{"compound": "Be₂GaPN₄", "space_group": "Pnma, No. 62", "method": "HSE06", "electron Fermi-surface complexity factor calculated with the HSE06 hybrid functional": 1.1, "HSE06 electron effective mass along the lightest direction [m_0]": 0.29, "HSE06 conduction-band effective mass in the heavy-mass direction [m_0]": 0.72, "HSE06 minimum direct CB1–CB2 splitting near the CBM [eV]": 0.32, "assured HSE06 conduction-band complexity factor": 1.1, "assured electron density-of-states effective mass (HSE06) [m_0]": 0.44}